Formula; Space group; System; Theory; Remark; Substitution energy [eV]
Ti2CuS4; I41/amd; Sn substituting for Ti, on 1 of 8 sublattice sites; DFT-PBE; doubtful: it includes the strain energy of another functional's geometry; 3.14
AlInO3; R32; Pb substituting for In, on 1 of 8 sublattice sites; DFT-PBE; doubtful: it includes the strain energy of another functional's geometry; 2.63
CdHg5S5Se; P3m1; Br substituting for S (site 3 of 5), 1 in 15; DFT-PBEsol; -; -0.22
PtSnTe4; P2/m; Sb substituting for Sn, on 1 of 4 sublattice sites; PET-OMAD-S (machine-learned potential); doubtful: it includes the strain energy of another functional's geometry; 0.32
Si4C3Ge; P-43m; N substituting for C, on 1 of 12 sublattice sites; PET-MAD-S 1.6 (machine-learned potential); -; -0.43
Al4CuRh; I422; Ni substituting for Rh, on 1 of 4 sublattice sites; DFT-PBEsol; -; 0.76
Cu3AsSe4; I-42m; Sn substituting for As, on 1 of 4 sublattice sites; DFT-PBE; -; -1.04
NbHfC2; Pmmm; Ti substituting for Hf, in-plane biaxial strain of +0.8%, (100) orientation (pseudocubic {110}), 1-in-8 substitution; PET-OMat-S (machine-learned potential); -; 0.37
Na3BiO4; P2/c; Li substituting for Na (site 3 of 3), 1 in 12; PET-OMat-S (machine-learned potential); -; -0.27
SnGeO4; Cmmm; In substituting for Sn, 1 in 4; DFT-PBEsol; -; 2.32
Pd4Y3; R-3; Ni substituting for Pd (site 2 of 3), on 1 of 16 sublattice sites; DFT-PBEsol; -; 1.10
zinc-blende copper(I) chloride; F-43m; Br substituting for Cl, on 1 of 16 sublattice sites; DFT-PBE; -; 0.20
ZrTiN2; P2/m; O substituting for N (next to 2 Ti and 4 Zr), 1 in 16; DFT-r2SCAN; doubtful: it includes the strain energy of another functional's geometry; -1.63
Cu2GeSe3 (copper germanium selenide); Cm; In substituting for Ge, on 1 of 5 sublattice sites; DFT-PBEsol; doubtful: it includes the strain energy of another functional's geometry; -0.73
Sr3RbAsSe2; P4/mmm; Sn substituting for As, on 1 of 4 sublattice sites; MACE-MPA-0 (machine-learned potential); -; 1.59
AlY2Si2; C2/m; Zn substituting for Si, on 1 of 14 sublattice sites; PET-OMat-S (machine-learned potential); -; 0.79
WGeSi; I4mm; Ni substituting for Si, on 1 of 9 sublattice sites; PET-OMat-S (machine-learned potential); -; 1.15
CuInTe2 (copper indium telluride); I-42d; Sn substituting for In, on 1 of 8 sublattice sites; DFT-PBE; -; 0.76
ordered W0.25Mo0.75SeTe; P3m1; Sb substituting for Te (site 2 of 4), on 1 of 12 sublattice sites; rVV10; -; 1.00
cristobalite-type boron phosphate; I-4; Si substituting for P, on 1 of 5 sublattice sites; SevenNet-l3i5 (machine-learned potential); -; 0.76
boron subarsenide (B6As); -; Si substituting for As, on 1 of 4 sublattice sites; DFT-PBEsol; -; 1.58
CuCd2GaS4; I-42m; Mg substituting for Cu, 1 in 5; vdW-DF-cx; doubtful: it includes the strain energy of another functional's geometry; -1.08
ordered In0.75Al0.25N; Pm; Ge substituting for Al, on 1 of 4 sublattice sites; DFT-PBEsol; -; 2.54
cubic Laves phase Pd2Ca; -; Ni substituting for Pd, on 1 of 16 sublattice sites; DFT-PBEsol; doubtful: it includes the strain energy of another functional's geometry; 0.85